rev-vdW-DF2 predicts that Al2NP in P-3m1 has an a-axis lattice constant of 2.993 angstrom, a c lattice constant of 6.101 angstrom, a mass density of 3.470 g/cm³ and a mean nearest-neighbour distance of 2.212 angstrom.